First-principles data

compound  symmetry  case  functional  remark  ε(0)
Zn2BeMgS4  No. 160  -  DFT (PBEsol)  -  8
Al6GaBN8  No. 115  -  DFT (PBEsol)  -  9
Cd2PbSeS2  No. 8  -  DFT (PBEsol)  -  11
AuNa3O  No. 221  -  DFT (PBEsol)  doubtful  12
TiAg3LiSe4  No. 215  -  DFT (PBEsol)  -  11
K2Cs2OBr2  No. 139  -  DFT (PBEsol)  -  8
Cu2B2STe3  No. 5  -  DFT (r2SCAN)  doubtful  11
Na2YBiTe4  P2/m  -  DFT (PBEsol)  -  23
Ga2CaTe4  No. 66  -  DFT (r2SCAN)  doubtful  15
NaCsSeF6  No. 149  ε_biax = -2% in the (0001) plane  DFT (PBEsol)  -  8
LaLiNI  No. 160  -  DFT (PBEsol)  -  14
BeCdSSe  No. 31  -  DFT (PBEsol)  -  9
CdMg3F8  No. 71  -  DFT (PBEsol)  -  6
CN  No. 58  -  DFT (r2SCAN)  -  7
Sn3GeO8  No. 115  -  r²SCAN+D3(BJ)-ATM  -  14
HfCa6Se5S3  No. 42  -  DFT (PBEsol)  -  13
Ba2TlVO6  I4/m  -  DFT (PBEsol)  -  90
Al4CO4  I-4  -  DFT (PBEsol)  -  7
Li2H4O2BrI  No. 25  uniaxial strain ∥ [001]: -0.5%  r²SCAN+D3(BJ)  -  12
Zn2CdMgS4  No. 111  -  DFT (PBEsol)  -  9
CsTiO6Cl  P312  +2.4% biaxial strain in the (0001) plane  r²SCAN+D3(BJ)-ATM  -  13
Zn2HgCdS4  No. 156  -  DFT (PBEsol)  doubtful  11
Zn2CaSrCl8  No. 82  [001]–[110] shear strain: +3.6%  DFT (PBEsol)  -  10
YScInN3  I4mm  -  DFT (PBEsol)  doubtful  80